Crystal  Symmetry  Case  Method  Remark  Result
4H-SiC  -  Sc–C defect pair (Sc_Si–Cᵢ), 4H, q = 0, Cs symmetry  RPBE at r2SCAN's lattice  -  bond length C-C (at the defect) 1.312 Å
diamond (C)  -  C–C defect pair (Cᵢ–Cᵢ), C1-symmetric defect with net charge -1  PBEsol at r2SCAN's lattice  -  bond length C-C (the shortest at the defect) 1.290 Å; bond length C-C (the 2nd shortest at the defect) 1.359 Å
hydroxylated anatase TiO2(001), with 4.7 terminal OH per nm²  -  C atom (bonded to 2 C and N) of intact adsorbed aniline, coverage 0.78 per nm²  r2SCAN+rVV10  the real surface's full reconstruction is left out  bond length C-C 1.39 Å; bond length C-N 1.43 Å; height above the adsorbate-free surface's top heavy atom 1.3 Å
α-Al2O3  R-3c  C on Al's site next to C on Al's site, charge -2, Ci symmetry  HSE06 at r2SCAN's lattice  -  bond length C-C (at the defect) 1.303 Å